Computed values

We ran rev-vdW-DF2 on O3 on Ru(0001) with every fcc hollow filled by H (molecular adsorption, coverage 0.99 nm⁻²) (remark: not checked against measurements; at best metastable, as a reacted form is lower in r2SCAN+rVV10; a bond of the surface opens) and found that its adsorption energy (negative if bound) is -1.37 eV.